Task: estimate the DFT-r2SCAN result for the (100) facet of tarapacaite (potassium chromate) (K termination above 3 O, Cr and KO).
Answer: surface energy γ 0.37 J/m2